V8Sn in I4/mmm by DFT (LDA) → D(E) averaged from about 0.2 eV below to about 0.2 eV above EF 1.222 states/eV per atom
YCo2Ge2 (yttrium cobalt germanide) in P4/nmm by HSEsol → D(E) averaged from about 0.2 eV below to about 0.2 eV above EF 0.547 states/eV per atom
LaAgAl4Ge2 (lanthanum silver aluminum germanide) in R-3m by mBEEF → D(E) averaged from about 0.2 eV below to about 0.2 eV above EF 0.221 states/eV per atom
(10-11) intermetallic Ta2W2Mo surface in R-3m, film thickness 11.3 Å by r²SCAN+SOC → D(E) averaged from about 0.2 eV below to about 0.2 eV above EF 0.760 states/eV per atom
BaPdGe (barium palladium germanide) in P213, (110) surface plane, film thickness 14.3 Å by DFT (r2SCAN) → D(E) averaged from about 0.2 eV below to about 0.2 eV above EF 0.348 states/eV per atom
(100) intermetallic YAu2Ga2 surface in I4/mmm, film thickness 4.0 Å by hybrid DFT (HSE06) → D(E) averaged from about 0.2 eV below to about 0.2 eV above EF 0.525 states/eV per atom
Sr6RhSb2 (strontium rhodium antimonide) in P-62m, (10-10) surface plane, film thickness 7.5 Å by hybrid DFT (HSE06) → D(E) averaged from about 0.2 eV below to about 0.2 eV above EF 0.505 states/eV per atom
RuIrO4 (ruthenium iridium oxide) in I41md, (110) surface plane, film thickness 6.7 Å by optPBE-vdW → D(E) averaged from about 0.2 eV below to about 0.2 eV above EF 0.801 states/eV per atom
CaNiGe (calcium nickel germanide) in P4/nmm, (100) surface plane, film thickness 10.3 Å by DFT (r2SCAN) → D(E) averaged from about 0.2 eV below to about 0.2 eV above EF 0.765 states/eV per atom
CuZnAs (copper zinc arsenide) in F-43m, (110) surface plane, film thickness 8.1 Å by DFT-PBEsol → D(E) averaged from about 0.2 eV below to about 0.2 eV above EF 0.205 states/eV per atom
(100) intermetallic ZrRhAg2 surface in I4/mmm, film thickness 7.6 Å by DFT-PBEsol → D(E) averaged from about 0.2 eV below to about 0.2 eV above EF 0.527 states/eV per atom
Pt7ZnSi2 (platinum zinc silicide) in I4/mmm, (100) surface plane, film thickness 3.9 Å by DFT-PBEsol → D(E) averaged from about 0.2 eV below to about 0.2 eV above EF 0.433 states/eV per atom
(11-20) intermetallic Mg6Pd2Cu surface in P-3m1, film thickness 4.6 Å by HSE12s → D(E) averaged from about 0.2 eV below to about 0.2 eV above EF 0.463 states/eV per atom
(001) intermetallic KAu3Sn3 surface in Pmmn, film thickness 9.3 Å by DFT-PBEsol → D(E) averaged from about 0.2 eV below to about 0.2 eV above EF 0.415 states/eV per atom
Rh3Si (rhodium silicide) in I4/mcm, (101) surface plane, film thickness 10.8 Å by HSEsol → D(E) averaged from about 0.2 eV below to about 0.2 eV above EF 0.561 states/eV per atom
U2BiN2 (uranium bismuth nitride) in I4/mmm by DFT-PBEsol → D(E) averaged from about 0.2 eV below to about 0.2 eV above EF 1.648 states/eV per atom, spin polarisation in the vicinity of the Fermi level 96.09 %, maximum local spin moment 1.183 μ_B